| Formula | Space group | System | Functional | Lattice thermal conductivity along c at 500 K by the Boltzmann equation in r2SCAN [W/(m K)] |
|---|---|---|---|---|
| ZnBe3Se4 (zinc beryllium selenide) | P-43m, no. 215 | temperature: 500 | r2SCAN+rVV10 | 15.94 |